formula; space group; system; method; remark; result
process InFI2(g) + e⁻ → InFI(g) + I⁺(g) + 2e⁻; -; -; CCSD(T)//ωB97X-D3(BJ); not checked against measurements; minimum energy thermochemically required for the reaction at 0 K 12.80 eV
splitting of a free SiFBrI2 molecule into neutral SiBrI2 and F fragments; -; -; r2SCAN-D4//ωB97X-D3(BJ); not checked against measurements; bond dissociation energy at 0 K 6.06 eV
clean Pt(111) surface; -; one impact of a neutral 6.8 eV Xe atom, θi = 45° from the normal, impact parameters b1 = 0.92 Å and b2 = 1.05 Å (both top-layer Pt), Ts = 0 K, at F_max on the projectile; RPBE on r2SCAN geometries; "not checked against measurements; one trajectory, not a mean"; potential energy change ΔE_pot from the resting slab and far-off projectile 4.12 eV
the reaction Al(N(CH3)2)(CH3)2* → Al(CH3)2* + N(CH3)2* on Al-terminated Al3Ti(110); -; -; rev-vdW-DF2; "this method missed its lab check; only an estimate, as no saddle converged; further bonds break past the saddle"; "ETS − EIS, with the adsorbed reactant as initial state 0.68 eV; ETS − E(gas-phase reactant) -1.01 eV"
isolated neutral Ti–Pd diatomic system; -; lowest-energy electronic state found; scalar-relativistic r2SCAN; -; "highest occupied molecular orbital energy at a separation of 0.6 Å -3.39 eV; highest occupied molecular orbital energy at a separation of 0.7 Å -3.76 eV; highest occupied molecular orbital energy at a separation of 0.8 Å -3.85 eV; highest occupied molecular orbital energy at a separation of 0.9 Å -4.01 eV; highest occupied molecular orbital energy at a separation of 1 Å -4.09 eV; highest occupied molecular orbital energy at a separation of 1.1 Å -2.88 eV"
gas-phase dissociation CoCl2(SMe2)⁺ → CoCl(SMe2) + Cl⁺; -; -; ωB97M-V//ωB97X-D3(BJ); "not checked against measurements; a ground state's spin is unsure"; 0 K dissociation energy 7.51 eV
clean Cu(111) surface; -; "reaction MoO2Cl2 → MoO2Cl* + Cl* at a full inhibitor layer of acetylacetone (enol) (bound by Hacac → C5H7O2* + ½ H2; 2.7 per nm²), less one molecule per cell,, surface cell area 1.48 nm², p = 10 Pa"; transition-state theory on optB88-vdW//r2SCAN+rVV10; "not checked against measurements; from a constrained structure, not a true saddle; the inhibitors move aside, over an unknown barrier; the product can fall back, so it assumes a further step that takes 1 s; with estimated vibrations"; "log10(net TOF / s⁻¹) at 250 °C, without competing reactions 3.3; log10(net TOF / s⁻¹) at 400 °C, without competing reactions 0.3; log10(net TOF / s⁻¹) at 550 °C, without competing reactions -2.1"
surface-bound NO on the Ni-terminated (100) plane of delta-phase Ni2Si (unit-cell axes b < a < c); -; surface cell area 1.05 nm²; rev-vdW-DF2; the surface itself rearranges; "Φ(θ = 11.5 nm⁻²) 5.97 eV; average Bader charge per adsorbate at a coverage of 11.5 nm⁻² -0.53 e; Φ(θ = 13.4 nm⁻²) 5.62 eV; average Bader charge per adsorbate at a coverage of 13.4 nm⁻² -0.51 e"
SiClF2(ads) → SiF2(ads) + Cl(ads) on Si-terminated NiSi2(111); -; -; r2SCAN+rVV10//rev-vdW-DF2; not checked against measurements; ΔEr (each adsorbed species calculated separately) 0.27 eV
cubic iridium; Fm-3m, cubic; unsupported 1.16-nm-thick nanosheet with (100) faces, made, 6-atomic-layer slab, ordered H adsorption on the top side at 6.7 × 10¹⁴ atoms/cm², conduction along [011] at 300 K, site-projected within atomic spheres; r²SCAN; -; fraction of the ballistic conductance carried by layer 6 from the top 19.7 %
isolated neutral Fe–Br diatomic system; -; zero of energy at infinitely separated atoms, lowest electronic state obtained; scalar-relativistic LDA; not checked against measurements; two-body interaction energy at 2 Å separation -3.911 eV
process TaCl4(NC4H8)(g) + e⁻ → TaCl3(NC4H8)(g) + Cl⁺(g) + 2e⁻; -; ligand: pyrrolidino; ωB97M-V//ωB97X-D3(BJ); not checked against measurements; minimum energy thermochemically required for the reaction at 0 K 16.82 eV
pristine TiN(100); -; "reaction [C2H3O2]* + WF6 → F* + [C2H3O2]WF5* at a full inhibitor layer of acetic acid (bound by AcOH → C2H3O2* + ½ H2; 5.6 per nm²), less one molecule per cell,, surface cell area 1.78 nm², p = 10 Pa"; transition-state theory on rev-vdW-DF2//r2SCAN+rVV10; "not checked against measurements; from a constrained structure, not a true saddle; other bonds change too; with estimated vibrations"; log10 of the backward rate constant (s⁻¹) at 400 °C 8.8
hexagonal aluminum nitride; P63mc, hexagonal; Al PKA, wurtzite structure, bonded to 4 N, 192-atom cell at 0 K, kicked along [0.78 0.11 -0.89 -1], 52° from pointing at a bonded neighbour, on a line that passes 1.0 Å from the Al atom 4.2 Å ahead, one trajectory after a recoil of 42.8 eV; r2SCAN molecular dynamics; -; "number of aluminum vacancies remaining 1; number of nitrogen vacancies remaining 0.00; number of displaced atoms remaining (interstitial, off-site or antisite) 1; number of same-species replacements 0.00; final PKA displacement 4.4 Å"
the gas-phase protolysis RhCl(CO)2 + HN(CH3)2 → Rh(N(CH3)2)(CO)2 + HCl; -; -; CCSD(T)//ωB97X-D3(BJ); the same calculation in ωB97M-V missed its lab check on transition metals' reaction enthalpies; enthalpy of reaction at 298 K 49.8 kJ/mol
centrosymmetric orthorhombic (Pbcn) Hf0.5Zr0.5O2 with Ce dopants on 6.25% of the metal sites; -; film constrained in plane to the (001) net of the polar phase, biaxially strained by -1%, own lowest-energy orientation, alloy modeled by one Hf15Zr15Ce2O64 SQS; r2SCAN+rVV10; -; "average Bader charge per Ce atom 2.44 e; average Bader charge per Hf atom 2.74 e; average Bader charge per Zr atom 2.70 e; average Bader charge per O atom -1.35 e"